Task: estimate the DFT-r2SCAN result for Ni3In2Te2 [R-3m].
Answer: mean Bader basin volume V_Bader of Ni 13.9 Å3, mean Bader basin volume V_Bader of In 20.1 Å3 and mean Bader basin volume V_Bader of Te 26.2 Å3

Q: What does r2SCAN+rVV10 give for BrIOTl4 [P21/m, #11]?
A: The mean Bader basin volume V_Bader of Tl is 31.0 Å3, the mean Bader basin volume V_Bader of O is 15.2 Å3, the mean Bader basin volume V_Bader of I is 44.8 Å3 and the mean Bader basin volume V_Bader of Br is 35.1 Å3.

Task: estimate the r2SCAN+U result for BiCaFeLaO6 [Pc, #7].
Answer: magnitude of the spin contribution to the iron magnetic moment in the presence of SOC 3.89 Bohr magnetons and total ms (with SOC) 4.05 μB per formula unit

Q: What does DFT-r2SCAN give for MoNi2V [P4/mmm, #123]?
A: The colour parameter L* is 82, the a* (CIELAB colour) is 0.00, the b* (CIELAB color) is 1 and the chroma in the CIE L*a*b* colour space is 1.

Q: What does r2SCAN+rVV10 give for Ca2PSbZn [P21/m, #11]?
A: The effective mass of electrons is 0.67 mₑ.

Task: estimate the DFT-HSE06 result for CF2SmTb [P3m1, #156] (remark: 4f levels left out).
Answer: calculated direct band gap 1.88 eV

Q: What does DFT-HSE06 give for FeMg6MnO8 [P4/mmm, #123]?
A: The maximum absolute local magnetic moment on Mn (atomic-sphere integration) is 4.17 Bohr magnetons and the maximum absolute local magnetic moment on Fe (atomic-sphere integration) is 3.40 Bohr magnetons.

Q: What does DFT-r2SCAN give for BaLa2Si6 [P6/mmm, #191]?
A: The Drude plasma frequency is 4.95 eV, the rms band velocity at the Fermi level is 6.05 ×10⁵ m/s, the electrical resistivity times electron MFP is 12.9 ×10⁻¹⁶ Ω m², the smallest intraband plasma frequency is 3.34 eV, the maximum Drude plasma frequency is 5.58 eV and the figure of merit ρλ along the optimal transport axis is 10.4 ×10⁻¹⁶ Ω m².